Simulation summary

Crystal	Space group	Theory	Clamped-ion dielectric permittivity ε(∞)	Ionic dielectric constant	Real part of the refractive index	Double refraction	Reflectance in the transparent region below the gap	Electronic polarizability [Å³ per formula unit]
SrGa2O4	P21/c	DFT (r2SCAN)	3.22	8.03	1.79	0.039	0.081	10.0